Simulation summary

Q: What does RPBE on r2SCAN+rVV10 geometries give for Pt single atom on free-standing graphene with a V_C defect whose 3 nearest-neighbour atoms are substituted by N (remark: the same calculation in r2SCAN+rVV10 missed its lab check)?
A: The maximum binding energy over all sites, relative to the free atom (positive = bound) is 2.19 eV, the transition-state energy relative to the isolated atom, for passage through the sheet is 0.15 eV, the lowest-energy-site energy with respect to an adatom on the pristine monolayer is -1.10 eV and the saddle-point energy for permeation through the sheet, relative to an adatom on the pristine sheet is 1.24 eV.

Q: What does RPBE on rescaled r2SCAN geometries give for the Ni-O pair (Ni on Cu's site and interstitial O) in Cu in Fm-3m (108-site supercell) (remark: not checked against measurements)?
A: The binding energy of the lowest-energy configuration found (positive = attractive) is 0.052 eV.

Q: What does r2SCAN+rVV10 on rev-vdW-DF2 geometries give for one Sn atom on free-standing monolayer 1H-NbS2 with two S vacancies, one in each face and as close as they can be (remark: this method missed its lab check; noisy, as this method makes the sheet falsely magnetic; a lower state that displaces an atom of the sheet isn't counted)?
A: The maximum binding energy over all sites, relative to the free atom (positive = bound) is 3.98 eV and the lowest-energy-site energy with respect to an adatom on the pristine monolayer is -0.13 eV.

Task: estimate the RPBE on r2SCAN+rVV10 geometries result for a single Ag adatom on freestanding graphene with one C vacancy, lattice expanded 6% in both in-plane directions (remark: the same calculation in r2SCAN+rVV10 missed its lab check).
Answer: maximum binding energy over all sites, relative to the free atom (positive = bound) 2.19 eV, transition-state energy relative to the isolated atom, for passage through the sheet -0.71 eV, lowest-energy-site energy with respect to an adatom on the pristine monolayer -2.43 eV and saddle-point energy for permeation through the sheet, relative to an adatom on the pristine sheet -0.95 eV

Task: estimate the HSE06+rVV10 on r2SCAN+rVV10 geometries result for one Mg atom on free-standing monolayer h-BN with a four-atom hole (one N and its three neighbours) (remark: the same calculation in r2SCAN+rVV10 missed its lab check).
Answer: maximum binding energy over all sites, relative to the free atom (positive = bound) 6.03 eV and lowest-energy-site energy with respect to an adatom on the pristine monolayer -5.87 eV

Task: estimate the RPBE on r2SCAN+rVV10 geometries result for one Sb atom on suspended single-layer 1H-MoSe2 with two vertically aligned Se vacancies, one per face (remark: the same calculation in r2SCAN+rVV10 missed its lab check).
Answer: maximum binding energy over all sites, relative to the free atom (positive = bound) 2.13 eV, transition-state energy relative to the isolated atom, for passage through the sheet 0.16 eV, lowest-energy-site energy with respect to an adatom on the pristine monolayer -2.20 eV and saddle-point energy for permeation through the sheet, relative to an adatom on the pristine sheet 0.09 eV

Q: What does r2SCAN give for the W-O pair (W on Al's site and interstitial O) in Al in Fm-3m (108-site supercell, 4.31 Å apart, sharing 1 host neighbour, O beside 4 Al) (remark: not checked against measurements; may not be converged with the k-mesh)?
A: The pair binding energy (positive when binding is favorable) is 0.048 eV.

Task: estimate the r2SCAN+rVV10 result for single Pt atom on freestanding h-BN monolayer with a 21.8° tilt grain boundary of pentagon-heptagon (5-7) pairs containing B-B bonds (remark: this method missed its lab check).
Answer: maximum binding energy over all sites, relative to the free atom (positive = bound) 3.73 eV, transition-state energy relative to the isolated atom, for passage through the sheet -0.47 eV, formation energy at the most stable site, referenced to bulk Pt 2.38 eV, ΔETS for passing through the sheet (ref. bulk Pt) 5.64 eV, lowest-energy-site energy with respect to an adatom on the pristine monolayer -2.02 eV and saddle-point energy for permeation through the sheet, relative to an adatom on the pristine sheet 1.24 eV

Q: What does rev-vdW-DF2 on r2SCAN+rVV10 geometries give for single Li atom on freestanding monolayer 1H-WSe2 with a V_W defect (remark: the same calculation in r2SCAN+rVV10 missed its lab check)?
A: The maximum binding energy over all sites, relative to the free atom (positive = bound) is 3.78 eV, the transition-state energy relative to the isolated atom, for passage through the sheet is -2.83 eV, the lowest-energy-site energy with respect to an adatom on the pristine monolayer is -2.75 eV and the saddle-point energy for permeation through the sheet, relative to an adatom on the pristine sheet is -1.81 eV.

Q: What does r2SCAN+rVV10 give for lone Pd adatom on a suspended 1T-PtSe2 sheet, one layer thick, with a single Pt vacancy (remark: this method missed its lab check; a much deeper state that heals the lattice may be missing)?
A: The maximum binding energy over all sites, relative to the free atom (positive = bound) is 4.93 eV, the formation energy at the most stable site, referenced to bulk Pd is -0.49 eV and the lowest-energy-site energy with respect to an adatom on the pristine monolayer is -2.22 eV.

Task: estimate the HSE06+rVV10 on r2SCAN+rVV10 geometries result for one Rh atom on free-standing monolayer 1H-MoS2 with two S vacancies, one in each face and as close as they can be, at 4% biaxial tension (remark: the same calculation in r2SCAN+rVV10 missed its lab check).
Answer: maximum binding energy over all sites, relative to the free atom (positive = bound) 5.27 eV and lowest-energy-site energy with respect to an adatom on the pristine monolayer -2.42 eV

Task: estimate the r2SCAN+rVV10 result for an Rh adatom on suspended graphene with a double vacancy in which 4 of the edge carbons are substituted by N (remark: this method missed its lab check).
Answer: maximum binding energy over all sites, relative to the free atom (positive = bound) 7.25 eV, formation energy at the most stable site, referenced to bulk Rh -1.46 eV and lowest-energy-site energy with respect to an adatom on the pristine monolayer -5.86 eV

Q: What does RPBE on r2SCAN+rVV10 geometries give for one Cr atom on free-standing monolayer 1H-WS2 with a vacancy of one W and all its six S neighbours (remark: the same calculation in r2SCAN+rVV10 missed its lab check; the empty opening is metastable)?
A: The maximum binding energy over all sites, relative to the free atom (positive = bound) is 5.15 eV and the lowest-energy-site energy with respect to an adatom on the pristine monolayer is -4.61 eV.

Q: What does RPBE on r2SCAN+rVV10 geometries give for one Ti atom on free-standing monolayer 1T-ZrS2 with one S vacancy in the upper face (remark: the same calculation in r2SCAN+rVV10 missed its lab check; a lower state that displaces an atom of the sheet isn't counted; a site away from the opening is lower)?
A: The maximum binding energy over all sites, relative to the free atom (positive = bound) is 4.63 eV and the lowest-energy-site energy with respect to an adatom on the pristine monolayer is -0.04 eV.

Q: What does RPBE on r2SCAN+rVV10 geometries give for single Pb adatom on a defect-free, free-standing h-BN monolayer (remark: the same calculation in r2SCAN+rVV10 missed its lab check)?
A: The maximum binding energy over all sites, relative to the free atom (positive = bound) is 0.02 eV and the transition-state energy relative to the isolated atom, for passage through the sheet is 9.80 eV.

Q: What does r2SCAN+rVV10 give for single Re atom on freestanding pristine monolayer GaS (remark: this method missed its lab check; a second code binds it more weakly)?
A: The maximum binding energy over all sites, relative to the free atom (positive = bound) is 4.20 eV.

Q: What does HSE06+rVV10 on r2SCAN+rVV10 geometries give for single Au atom on suspended h-BN monolayer with a tetravacancy centred on one N whose 6 edge atoms are substituted by O (remark: the same calculation in r2SCAN+rVV10 missed its lab check; a site away from the opening is lower)?
A: The maximum binding energy over all sites, relative to the free atom (positive = bound) is 0.28 eV and the lowest-energy-site energy with respect to an adatom on the pristine monolayer is 0.05 eV.

Q: What does r2SCAN give for a pair of oxygen interstitials in hexagonal ruthenium (Ru) in No. 194 (supercell of 96 sites, d(O–O) = 2.15 Å, 2 host neighbors in common, CN(O–Ru) = 4 each) (remark: not checked against measurements; the interaction reaches far, so further shells and periodic images may matter)?
A: The pair binding energy (positive when binding is favorable) is -0.122 eV.

Task: estimate the PBEsol on rescaled r2SCAN geometries result for the H-O interstitial pair in tetragonal copper dialuminide (CuAl2) in No. 140 (θ phase, 96-atom host supercell) (remark: not checked against measurements).
Answer: binding energy of the lowest-energy configuration found (positive = attractive) 0.085 eV

Task: estimate the RPBE on r2SCAN+rVV10 geometries result for an isolated Hf atom on suspended single-layer h-BN containing a hexavacancy (one hexagonal ring removed) (remark: the same calculation in r2SCAN+rVV10 missed its lab check).
Answer: maximum binding energy over all sites, relative to the free atom (positive = bound) 7.63 eV and lowest-energy-site energy with respect to an adatom on the pristine monolayer -7.51 eV

Task: estimate the r2SCAN result for a pair of substitutional platinum atoms on the Ni sublattice of orthorhombic nickel monosilicide (NiSi) in No. 62 (MnP-type, supercell with 96 lattice sites, 2.74 Å apart after relaxation, sites 2.65 Å apart in the perfect lattice, 3 host neighbours in common) (remark: not checked against measurements).
Answer: pair binding energy (positive when binding is favorable) -0.047 eV

Q: What does RPBE on r2SCAN+rVV10 geometries give for a single Cu adatom on freestanding graphene with one C vacancy, lattice expanded 4% in both in-plane directions (remark: the same calculation in r2SCAN+rVV10 missed its lab check)?
A: The maximum binding energy over all sites, relative to the free atom (positive = bound) is 3.98 eV, the transition-state energy relative to the isolated atom, for passage through the sheet is -3.28 eV, the lowest-energy-site energy with respect to an adatom on the pristine monolayer is -3.94 eV and the saddle-point energy for permeation through the sheet, relative to an adatom on the pristine sheet is -3.24 eV.

Task: estimate the r2SCAN+rVV10 result for one V atom on free-standing monolayer 1H-MoSe2 with one Se vacancy in the upper face (remark: this method missed its lab check).
Answer: maximum binding energy over all sites, relative to the free atom (positive = bound) 4.13 eV, transition-state energy relative to the isolated atom, for passage through the sheet -1.51 eV, formation energy at the most stable site, referenced to bulk V 0.78 eV, ΔETS for passing through the sheet (ref. bulk V) 3.41 eV, lowest-energy-site energy with respect to an adatom on the pristine monolayer -2.16 eV and saddle-point energy for permeation through the sheet, relative to an adatom on the pristine sheet 0.47 eV

Q: What does HSE06+rVV10 on r2SCAN+rVV10 geometries give for Sb single atom + V_S(top) in free-standing 1H-WS2 monolayer (remark: the same calculation in r2SCAN+rVV10 missed its lab check)?
A: The maximum binding energy over all sites, relative to the free atom (positive = bound) is 3.42 eV, the transition-state energy relative to the isolated atom, for passage through the sheet is 4.50 eV, the lowest-energy-site energy with respect to an adatom on the pristine monolayer is -3.14 eV and the saddle-point energy for permeation through the sheet, relative to an adatom on the pristine sheet is 4.78 eV.

Task: estimate the rev-vdW-DF2 on r2SCAN+rVV10 geometries result for single Ru atom on freestanding monolayer 1H-MoSe2 with a V_Mo defect (remark: the same calculation in r2SCAN+rVV10 missed its lab check).
Answer: maximum binding energy over all sites, relative to the free atom (positive = bound) 10.77 eV and lowest-energy-site energy with respect to an adatom on the pristine monolayer -7.97 eV

Q: What does RPBE on r2SCAN+rVV10 geometries give for one Nb atom on a free-standing h-BN monolayer with a four-atom vacancy (one N atom plus its three nearest neighbors removed) (remark: the same calculation in r2SCAN+rVV10 missed its lab check)?
A: The maximum binding energy over all sites, relative to the free atom (positive = bound) is 10.81 eV and the lowest-energy-site energy with respect to an adatom on the pristine monolayer is -10.34 eV.

Q: What does RPBE on r2SCAN+rVV10 geometries give for an Co adatom on suspended graphene with a V4 vacancy (a C atom plus its three nearest neighbours) (remark: the same calculation in r2SCAN+rVV10 missed its lab check)?
A: The maximum binding energy over all sites, relative to the free atom (positive = bound) is 2.83 eV and the lowest-energy-site energy with respect to an adatom on the pristine monolayer is -2.69 eV.

Q: What does RPBE on r2SCAN+rVV10 geometries give for one In atom on free-standing monolayer h-BN with a four-atom hole (one N and its three neighbours) whose 6 rim atoms each carry one H (remark: the same calculation in r2SCAN+rVV10 missed its lab check)?
A: The maximum binding energy over all sites, relative to the free atom (positive = bound) is -0.06 eV, the transition-state energy relative to the isolated atom, for passage through the sheet is 1.91 eV, the lowest-energy-site energy with respect to an adatom on the pristine monolayer is -0.04 eV and the saddle-point energy for permeation through the sheet, relative to an adatom on the pristine sheet is 1.81 eV.

Q: What does RPBE on r2SCAN+rVV10 geometries give for single Ta atom on freestanding monolayer 1H-MoTe2 with a V_Mo defect (remark: the same calculation in r2SCAN+rVV10 missed its lab check)?
A: The maximum binding energy over all sites, relative to the free atom (positive = bound) is 11.25 eV, the transition-state energy relative to the isolated atom, for passage through the sheet is -4.02 eV, the lowest-energy-site energy with respect to an adatom on the pristine monolayer is -9.58 eV and the saddle-point energy for permeation through the sheet, relative to an adatom on the pristine sheet is -2.35 eV.

Q: What does rev-vdW-DF2 on r2SCAN+rVV10 geometries give for one W atom on free-standing pristine monolayer MoS2 in the 1H phase, under 2% biaxial tension (remark: the same calculation in r2SCAN+rVV10 missed its lab check; a lower state that displaces an atom of the sheet isn't counted)?
A: The maximum binding energy over all sites, relative to the free atom (positive = bound) is 4.64 eV.

Q: What does rev-vdW-DF2 on r2SCAN+rVV10 geometries give for one Au atom on suspended single-layer 1H-WS2 with a vacancy cluster of one W plus its six nearest-neighbour S atoms (remark: the same calculation in r2SCAN+rVV10 missed its lab check; the empty opening is metastable)?
A: The maximum binding energy over all sites, relative to the free atom (positive = bound) is 6.10 eV and the lowest-energy-site energy with respect to an adatom on the pristine monolayer is -5.28 eV.

Task: estimate the r2SCAN+rVV10 result for one Mn atom on suspended single-layer 1H-MoSe2 with two vertically aligned Se vacancies, one per face (remark: this method missed its lab check).
Answer: maximum binding energy over all sites, relative to the free atom (positive = bound) 2.99 eV, formation energy at the most stable site, referenced to bulk Mn 0.46 eV and lowest-energy-site energy with respect to an adatom on the pristine monolayer -2.11 eV